According to DFT-r2SCAN, tetragonal ThGeO4 (thorium germanate) (I41/amd, #141) has a shear modulus of 56 GPa and a Young's modulus of 152 GPa.
Measurements on YVO4 (I41/amd) find a Young's modulus of 133 GPa. According to r2SCAN+U, tetragonal YVO4 (yttrium orthovanadate) (I41/amd, #141) has a shear modulus of 53 GPa and a Young's modulus of 141 GPa.